| Crystal | Space group | Method | Refractive index at 589 nm normal to the ab plane | Index of refraction at 5° to the b-axis for a wavelength of 589 nm | Refractive index at 589 nm in a direction 5° from the a axis |
|---|---|---|---|---|---|
| NpAu2K2Se4 | C2/m, no. 12 | r2SCAN+rVV10 shifted to the HSE06 gap | 2.74 | 3.06 | 3.56 |